{"formula": "monoclinic C₅H₈Cl₈Nb₂O₅", "sg": "P2₁/c", "xc": "rVV10", "formation energy [eV/atom]": -1.04}
{"formula": "rhombohedral CoNiAl₅", "sg": "R3m", "xc": "RPA@PBEsol", "remark": "doubtful: it includes the strain energy of another functional's geometry", "formation energy [eV/atom]": -0.19}
{"formula": "Lu2NO", "sg": "Fd-3m", "xc": "PBEsol", "formation energy [eV/atom]": -2.46}
{"formula": "Ga2Al3BN6", "sg": "R3", "xc": "RPA@r2SCAN", "remark": "doubtful: it includes the strain energy of another functional's geometry", "formation energy [eV/atom]": -1.10}
{"formula": "MgSn2CdTe4", "sg": "P2/m", "xc": "r2SCAN", "formation energy [eV/atom]": -0.46}
{"formula": "trigonal TlHgSbBr₆", "sg": "P312", "xc": "vdW-DF3-opt2", "formation energy [eV/atom]": -0.82}
{"formula": "BaSrHgPb", "sg": "F-43m", "xc": "BEEF-vdW", "formation energy [eV/atom]": -0.58}
{"formula": "Au3PSe4", "sg": "Pmn21", "xc": "r2SCAN", "formation energy [eV/atom]": 0.02}
{"formula": "monoclinic Zr₅NbC₅", "sg": "C2/m", "xc": "HSE06", "formation energy [eV/atom]": -0.90}
{"formula": "tetragonal UAu₂Si₂", "sg": "P4/nmm", "xc": "PBEsol", "remark": "not the ground state", "formation energy [eV/atom]": -0.18}
{"formula": "monoclinic Cs₃RhClF₅", "sg": "Cm", "xc": "LDA", "remark": "doubtful: it includes the strain energy of another functional's geometry", "formation energy [eV/atom]": -2.33}
{"formula": "CaSn2O5", "sg": "C2/c", "xc": "PBEsol", "formation energy [eV/atom]": -2.03}
{"formula": "tetragonal Na₂O", "sg": "P4₂/mnm", "xc": "RPA@r2SCAN", "formation energy [eV/atom]": -1.38, "expt.": "Na2O (Fm-3m): formation enthalpy = -414.22 kJ/mol (298.15 K)"}
{"formula": "rhombohedral Pt₂NiAl₃", "sg": "R3m", "xc": "HSE06", "formation energy [eV/atom]": -0.72}
{"formula": "tetragonal ScPd₆Bi", "sg": "P4/mmm", "xc": "LDA", "remark": "doubtful: it includes the strain energy of another functional's geometry", "formation energy [eV/atom]": -0.55}
{"formula": "Ti2RuNiBi2", "sg": "I-42d", "xc": "MACE-MPA-0 (machine-learned potential)", "formation energy [eV/atom]": -0.25}
{"formula": "HfTe5", "sg": "Cmcm", "xc": "r2SCAN+rVV10", "formation energy [eV/atom]": -0.50}
{"formula": "monoclinic Ba₂Zn₂Se₃S", "sg": "C2/m", "xc": "PET-OMat-S+D3(BJ) (machine-learned potential)", "formation energy [eV/atom]": -1.27}
{"formula": "monoclinic BaPbHgO₂Br₂", "sg": "Cm", "xc": "r2SCAN", "formation energy [eV/atom]": -1.68}
{"formula": "hexagonal ordered ScP₀.₅Sb₀.₅", "sg": "P6₃/mmc", "xc": "r2SCAN", "formation energy [eV/atom]": -1.40}
{"formula": "cubic RhCu", "sg": "Pm3̄m", "xc": "optB86b-vdW", "formation energy [eV/atom]": 0.17}
{"formula": "triclinic ordered Ga₀.₃₇₅Al₀.₆₂₅N", "sg": "P1", "case": "ordered P1 structure with 58% unlike-atom pairs", "xc": "SevenNet-0+D3(BJ) (machine-learned potential)", "formation energy [eV/atom]": -1.21}
{"formula": "triclinic CsPH", "sg": "P1", "xc": "PBEsol", "formation energy [eV/atom]": -0.36}
{"formula": "Ti2ZrSeTe5", "sg": "P3m1", "xc": "HSE06+D3(BJ)", "remark": "doubtful: it includes the strain energy of another functional's geometry", "formation energy [eV/atom]": -0.94}